First-principles data

## CsCl-type RuAl(110) with one surface Ru vacancy per cell, lateral cell area of 101 Å²
LAK + Boltzmann transport results
remark: the same calculation in r2SCAN missed its lab check on pure metals
degree of diffuse electron scattering, 1 - p (0 when purely specular): 0.657
resistivity size-effect coefficient per surface, Δρ × t, thick-film limit, average over current directions: 7.19 μΩ cm nm
(ρ − ρ_bulk)·d per surface of a thick film, current parallel to [001]: 3.06 μΩ cm nm
(ρ − ρ_bulk)·d per surface of a thick film, current parallel to [1-10]: 11.33 μΩ cm nm
diffuse scattering cross-section per defect, σ_diff: 25.1 Å²
defect-induced increase in the resistivity-thickness product, scaled to a defect density of 1 nm⁻²: 2.74 μΩ cm nm

## Pmmn Cu3Al(100) with 7.6 O atoms per nm², deposited at random and annealed, mean of 2 samples, 92 Å² surface cell, with the a axis shorter than b
PBEsol + Boltzmann transport results
remark: the same calculation in r2SCAN missed its lab check on pure metals
degree of diffuse electron scattering, 1 - p (0 when purely specular): 0.688
resistivity size-effect coefficient per surface, Δρ × t, thick-film limit, average over current directions: 11.10 μΩ cm nm
(ρ − ρ_bulk)·d per surface of a thick film, current parallel to [001]: 10.91 μΩ cm nm
(ρ − ρ_bulk)·d per surface of a thick film, current parallel to [010]: 11.27 μΩ cm nm

## fcc Cu(100) roughened by a half-monolayer strip of its own atoms between two straight steps, terrace width of about 12.6 Å, 64 Å² surface unit cell
r2SCAN + Boltzmann transport results
remark: this method missed its lab check
degree of diffuse electron scattering, 1 - p (0 when purely specular): 0.264
resistivity size-effect coefficient per surface, Δρ × t, thick-film limit, average over current directions: 3.02 μΩ cm nm
surface-induced resistivity increment times thickness, Δρs·d, per surface (thick film, step-parallel transport along [011]): 1.36 μΩ cm nm
thick-film resistivity increase times thickness per surface for current along [01-1], perpendicular to the steps: 4.67 μΩ cm nm

## hcp Ru(0001) with one adsorbed Ru atom per cell, 101 Å² surface cell
r2SCAN + Boltzmann transport results
remark: this method missed its lab check
degree of diffuse electron scattering, 1 - p (0 when purely specular): 0.510
resistivity increase due to surface scattering times film thickness, per surface, for thick films: 3.65 μΩ cm nm
diffuse scattering cross-section per defect, σ_diff: 48.1 Å²
defect-induced increase in the resistivity-thickness product, scaled to a defect density of 1 nm⁻²: 3.44 μΩ cm nm

## fcc Rh(111) with one adsorbed F atom per cell, 100 Å² surface cell
PBEsol + Boltzmann transport results
remark: the same calculation in r2SCAN missed its lab check
degree of diffuse electron scattering, 1 - p (0 when purely specular): 0.743
resistivity increase due to surface scattering times film thickness, per surface, for thick films: 3.88 μΩ cm nm
diffuse scattering cross-section per defect, σ_diff: 12.1 Å²
defect-induced increase in the resistivity-thickness product, scaled to a defect density of 1 nm⁻²: 0.63 μΩ cm nm

## Al/Mo-terminated A15 Mo3Al(100) with a flat, clean surface, primitive in-plane cell
PBEsol + Boltzmann transport results
remark: the same calculation in r2SCAN missed its lab check on pure metals
degree of diffuse electron scattering, 1 - p (0 when purely specular): 0.061
resistivity size-effect coefficient per surface, Δρ × t, thick-film limit, average over current directions: 2.13 μΩ cm nm
single-surface contribution to Δρ·d in a thick film with current along the better-conducting of two orthogonal in-plane axes: 1.72 μΩ cm nm
thick-film (ρ − ρ_bulk)·d per surface for current along the more resistive of two perpendicular in-plane axes: 2.54 μΩ cm nm
diffuse fraction (1 − p) for the unrelaxed atomic positions, 0 for mirror-like reflection: 0.063
resistivity size-effect coefficient per surface, Δρ × t, thick-film limit, diffuse limit (p = 0): 35.11 μΩ cm nm

## O-adsorbed CuAl2(100) (θ phase, Al-terminated, one adatom per supercell), cleavage plane chosen to leave the surface layer 1.09 Å above the adjacent (Al) layer, 115 Å² in-plane cell
PBEsol + Boltzmann transport results
remark: the same calculation in r2SCAN missed its lab check on pure metals; the bare face reconstructs in this cell; includes a change of the whole surface's reconstruction
degree of diffuse electron scattering, 1 - p (0 when purely specular): 0.632
resistivity size-effect coefficient per surface, Δρ × t, thick-film limit, average over current directions: 8.93 μΩ cm nm
(ρ − ρ_bulk)·d per surface of a thick film, current parallel to [001]: 7.38 μΩ cm nm
(ρ − ρ_bulk)·d per surface of a thick film, current parallel to [010]: 10.46 μΩ cm nm
diffuse scattering cross-section per defect, σ_diff: 19.2 Å²
defect-induced increase in the resistivity-thickness product, scaled to a defect density of 1 nm⁻²: 2.72 μΩ cm nm

## MnP-type PtSi(010) with random on-lattice roughness from 0.5 ML of self-adatoms, configurational average (2 samples), supercell area A = 134 Å²
PBEsol + Boltzmann transport results
remark: the same calculation in r2SCAN missed its lab check on pure metals
degree of diffuse electron scattering, 1 - p (0 when purely specular): 0.832
resistivity size-effect coefficient per surface, Δρ × t, thick-film limit, average over current directions: 24.91 μΩ cm nm
(ρ − ρ_bulk)·d per surface of a thick film, current parallel to [100]: 24.29 μΩ cm nm
(ρ − ρ_bulk)·d per surface of a thick film, current parallel to [001]: 25.55 μΩ cm nm

## bcc molybdenum with its (110) face coated by a thin layer of melt-quenched Al2O3, overlayer of 49 atoms/nm², configurational average (n = 2), 112 Å² surface supercell
LAK + Boltzmann transport results
remark: the same calculation in r2SCAN missed its lab check; a learned potential made the layer
degree of diffuse electron scattering, 1 - p (0 when purely specular): 0.644
resistivity size-effect coefficient per surface, Δρ × t, thick-film limit, average over current directions: 7.01 μΩ cm nm
(ρ − ρ_bulk)·d per surface of a thick film, current parallel to [001]: 8.08 μΩ cm nm
(ρ − ρ_bulk)·d per surface of a thick film, current parallel to [1-10]: 5.94 μΩ cm nm

## bcc W(110) roughened by 0.25 monolayer of its own atoms on random lattice sites, configurational average (2 samples), supercell area A = 114 Å²
LAK + Boltzmann transport results
remark: the same calculation in r2SCAN missed its lab check
degree of diffuse electron scattering, 1 - p (0 when purely specular): 0.670
resistivity size-effect coefficient per surface, Δρ × t, thick-film limit, average over current directions: 10.93 μΩ cm nm
(ρ − ρ_bulk)·d per surface of a thick film, current parallel to [001]: 14.62 μΩ cm nm
(ρ − ρ_bulk)·d per surface of a thick film, current parallel to [1-10]: 7.23 μΩ cm nm

## CoSi2(110) (CaF2 structure) with 1 F_ads per cell, lateral cell area of 120 Å²
LAK + Boltzmann transport results
remark: the same calculation in r2SCAN missed its lab check on pure metals; the bare face reconstructs in this cell
degree of diffuse electron scattering, 1 - p (0 when purely specular): 0.605
resistivity size-effect coefficient per surface, Δρ × t, thick-film limit, average over current directions: 10.64 μΩ cm nm
(ρ − ρ_bulk)·d per surface of a thick film, current parallel to [1-10]: 9.53 μΩ cm nm
(ρ − ρ_bulk)·d per surface of a thick film, current parallel to [001]: 11.78 μΩ cm nm
diffuse scattering cross-section per defect, σ_diff: 37.1 Å²
defect-induced increase in the resistivity-thickness product, scaled to a defect density of 1 nm⁻²: 6.51 μΩ cm nm

## Cl-adsorbed fcc Ir(111), 1 Cl atom per simulation cell, lateral cell area of 102 Å²
PBEsol + Boltzmann transport results
remark: the same calculation in r2SCAN missed its lab check
degree of diffuse electron scattering, 1 - p (0 when purely specular): 0.686
resistivity increase due to surface scattering times film thickness, per surface, for thick films: 4.03 μΩ cm nm
diffuse scattering cross-section per defect, σ_diff: 15.4 Å²
defect-induced increase in the resistivity-thickness product, scaled to a defect density of 1 nm⁻²: 0.91 μΩ cm nm

## MnP-type NiSi(001), Si termination, smooth bare surface, as-cut spacing of 0.59 Å from the top layer to the (Ni) layer below, primitive surface cell
LAK + Boltzmann transport results
remark: the same calculation in r2SCAN missed its lab check on pure metals; the bare face reconstructs in a wider cell
degree of diffuse electron scattering, 1 - p (0 when purely specular): 0.205
resistivity size-effect coefficient per surface, Δρ × t, thick-film limit, average over current directions: 3.68 μΩ cm nm
(ρ − ρ_bulk)·d per surface of a thick film, current parallel to [010]: 6.40 μΩ cm nm
(ρ − ρ_bulk)·d per surface of a thick film, current parallel to [100]: 0.91 μΩ cm nm
diffuse fraction (1 − p) for the unrelaxed atomic positions, 0 for mirror-like reflection: 0.181
resistivity size-effect coefficient per surface, Δρ × t, thick-film limit, diffuse limit (p = 0): 17.95 μΩ cm nm

## P21/m AuAl(010) with one adsorbed O atom per cell, 160 Å² surface cell, cell with β = 92°
PBEsol + spin-orbit coupling + Boltzmann transport results
remark: the same calculation in r2SCAN missed its lab check on pure metals; includes a change of the whole surface's reconstruction; a wider cell would probably scatter more
degree of diffuse electron scattering, 1 - p (0 when purely specular): 0.421
resistivity size-effect coefficient per surface, Δρ × t, thick-film limit, average over current directions: 8.82 μΩ cm nm
(ρ − ρ_bulk)·d per surface of a thick film, current parallel to [100]: 11.14 μΩ cm nm
added resistivity times thickness per surface of a thick film (current perpendicular to [100]): 6.51 μΩ cm nm
diffuse scattering cross-section per defect, σ_diff: 31.7 Å²
defect-induced increase in the resistivity-thickness product, scaled to a defect density of 1 nm⁻²: 6.64 μΩ cm nm

## MnP-type PdSi(010) under a thin melt-quenched Al2O3 layer, layer of 51 atoms per nm², mean of 2 samples, 137 Å² surface cell
LAK + Boltzmann transport results
remark: the same calculation in r2SCAN missed its lab check on pure metals; a learned potential made the layer
degree of diffuse electron scattering, 1 - p (0 when purely specular): 0.860
resistivity size-effect coefficient per surface, Δρ × t, thick-film limit, average over current directions: 19.48 μΩ cm nm
(ρ − ρ_bulk)·d per surface of a thick film, current parallel to [100]: 14.57 μΩ cm nm
(ρ − ρ_bulk)·d per surface of a thick film, current parallel to [001]: 24.39 μΩ cm nm

## annealed layer of randomly deposited H (8.0 atoms/nm²) on Si-terminated fluorite NiSi2(111), slab cut with its surface layer 0.78 Å above the adjacent (Ni) layer, cell cross section 151 Å², mean of 2 samples
r2SCAN + Boltzmann transport results
remark: this method missed its lab check on pure metals
degree of diffuse electron scattering, 1 - p (0 when purely specular): 0.613
resistivity increase due to surface scattering times film thickness, per surface, for thick films: 18.59 μΩ cm nm